Zr$_3$Se (Pnma) was studied in DFT-r2SCAN, where its states at the Fermi level per eV per atom of its element (Zr 4d) equals 0.71 and its states at the Fermi level per eV per atom of its element (Se 4p) equals 0.048.
Within DFT-r2SCAN, Sc$_6$BiSb$_3$As$_2$ (C2/m) is found to have a quadrupole coupling size (As) of 8.70 MHz and a highest NQR line (As) of 4.43 MHz.
Within r2SCAN+rVV10, C$_{12}$H$_8$CdI$_2$N$_4$O (P2$_1$) is found to have a hole mass (along b) of 7.4 m_e and a hole mass (at 2° from a) of 20 m_e.
Within r2SCAN+rVV10 shifted to the HSE06 gap, KLa$_5$C$_2$Cl$_{10}$ (P2$_1$/c) is found to have an onset of direct absorption at 1 per μm of 2.85 eV, a calculated onset above band gap of 0.00 eV, an onset of direct absorption at 10 per μm of 2.89 eV, a direct absorption at 589 nm of 0.00 per μm and an efficiency of an ideal solar cell 0.5 μm thick by direct absorption of 6.4 %.